Simulation summary

amorphous HfO2 film surface with an areal OH density of 6.7/nm², reaction O-H* + MoO2Cl2 → O-MoO2Cl* + HCl at a full inhibitor layer of bis(dimethylamino)dimethylsilane (bound by SiMe2(NMe2)2 + H* → SiC4H12N* + C2H7N; 1.7 per nm²), less one molecule per cell,, 1.19 nm² cell, gas at 10 Pa by transition-state theory on HSE06-D3(BJ)//r²SCAN+rVV10 (remark: not checked against measurements; a lower path may exist; from a constrained structure, not a true saddle; includes a rearrangement of the surface; one patch of a glass that a learned potential made; the top may be a constrained point on the way into the layer; with estimated vibrations) => log10 of the net rate per site in s⁻¹, ignoring competing reactions (250 °C) 4.2, log10 of the net rate per site in s⁻¹, ignoring competing reactions (400 °C) 4.1, log10 of the net rate per site in s⁻¹, ignoring competing reactions (550 °C) 3.8